{"formula": "KLuW2O8", "sg": "C2/c", "xc": "r2SCAN meta-GGA", "mean Bader charge (K) [e]": 0.88, "mean Bader charge (Lu) [e]": 2.30, "mean Bader charge (W) [e]": 3.09, "mean Bader charge (O) [e]": -1.17}
{"formula": "Cu2CaSi2", "sg": "I4/mmm", "xc": "r2SCAN meta-GGA", "remark": "metallic, and in good metals electrons carry most of the heat", "electronic thermal conductivity by Wiedemann Franz at 300 K [W/(m K)]": 86, "bulk over shear modulus": 1.66, "longitudinal sound speed [km/s]": 6.27, "transverse sound speed [km/s]": 3.63, "mean sound speed [km/s]": 4.03, "Debye temperature [K]": 475, "minimum lattice thermal conductivity [W/(m K)]": 1.2}
{"formula": "Eu3P6O6N8", "sg": "P-3", "xc": "r2SCAN shifted to the HSE06 gap", "refractive index at 589 nm (across c)": 1.90, "refractive index at 589 nm (along c)": 1.92}
{"formula": "AgPdF4", "sg": "I4/mcm", "xc": "r2SCAN meta-GGA", "unscreened plasma energy of free electrons [eV]": 0.73, "least unscreened plasma energy over polarisations [eV]": 0.60, "lowest plasmon [eV]": 2.78, "width of clear window above plasmon [eV]": 0.00, "sunlight absorbed by an opaque piece [%]": 79, "daylight through a 10 nm film [%]": 64}